Calculated properties

We ran HISS on self-localized holes in the peroxide configuration (q = +2) in an amorphous In-Ga-O network with 2 In to every 1 Ga (on atoms within a few Å of an O site at the top of the valence band, originally bonded to In at 2.02 Å, In at 2.07 Å, In at 2.14 Å) (remark: a learned potential made the glass; not checked against measurements, and a related check on crystals missed; one site in one model) and found that its transition level below conduction band (+2/0) is 1.86 eV and its transition level above valence band (+2/0) is 1.64 eV.
We ran hybrid DFT (HSE06) on amorphous indium gallium oxide (In:Ga = 3:1 in atomic ratio) with interstitial hydrogen (180-atom sample no. 2) (remark: a learned potential made the glass; not checked against measurements; the RPA puts such levels lower in energy) and found that its transition level below conduction band (+1/-1, between each charge's most stable site, counting only the hydride at -1) is -1.16 eV and its transition level below conduction band (+1/-1, between each charge's most stable site) is -0.85 eV.
When the +2 charge state of the peroxide created when holes self-trap in amorphous InGaZnO4 with its density lowered to 5.53 g/cm³ (on atoms within a few Å of an O site at the top of the valence band, originally bonded to Ga at 2.00 Å, Zn at 2.06 Å, In at 2.08 Å, In at 2.16 Å) is calculated with DD-PBE0 (remark: a learned potential made the glass; not checked against measurements, and a related check on crystals missed; one site in one model; includes a lasting rearrangement of the glass), the transition level below conduction band (+2/0) is 2.38 eV and the transition level above valence band (+2/0) is 1.29 eV.
When the N_O defect in a-Ga-Zn-O (Ga/Zn = 1/5) (at an O site originally bonded to Ga at 1.84 Å, Zn at 1.96 Å, Zn at 2.06 Å, Zn at 2.15 Å) is calculated with DD-PBE0 (remark: a learned potential made the glass; not checked against measurements, and a related check on crystals missed; one site in one model), the transition level below conduction band (+1/-1) is 1.94 eV and the transition level above valence band (+1/-1) is 1.67 eV.
When N occupying the oxygen site in amorphous 2:1:2 In-Ga-Zn oxide (at an O site originally bonded to Zn at 1.93 Å, Zn at 1.93 Å, In at 2.16 Å, In at 2.22 Å) is calculated with DD-PBE0 (remark: a learned potential made the glass; not checked against measurements, and a related check on crystals missed; one site in one model), the transition level below conduction band (+1/-1) is 1.32 eV and the transition level above valence band (+1/-1) is 1.83 eV.
When interstitial O in amorphous In-Ga-Zn oxide (In:Ga:Zn = 1:3:6) (at a site where it rests at charge 0 as a peroxide ion, with O bonded to Ga at 1.95 Å, Zn at 2.00 Å, Zn at 2.23 Å, and O bonded to In at 2.31 Å, In at 2.36 Å) is calculated with DD-PBE0 (remark: a learned potential made the glass; not checked against measurements, and a related check on crystals missed; a single hole may be bound too weakly; one site in one model), the transition level below conduction band (0/-1) is 1.23 eV and the transition level above valence band (0/-1) is 2.43 eV.
We ran DD-PBE0 on N on O's site in amorphous In-Ga-Zn oxide (In:Ga:Zn = 3:1:2) (at an O site originally bonded to Ga at 1.80 Å, In at 2.07 Å, In at 2.24 Å) (remark: a learned potential made the glass; not checked against measurements, and a related check on crystals missed; a single hole may be bound too weakly; one site in one model) and found that its transition level below conduction band (+1/0) is 0.47 eV, its transition level below conduction band (0/-1) is 0.83 eV, its transition level above valence band (+1/0) is 2.54 eV and its transition level above valence band (0/-1) is 2.18 eV.
We ran DFT (r2SCAN) on N on O's site in amorphous In-Zn oxide (In:Zn = 5:1) (mean over sites) (remark: a learned potential made the glass; not checked against measurements, and a related check on crystals missed; the RPA puts such levels lower in energy) and found that its transition level below conduction band (+1/-1) is 0.00 eV.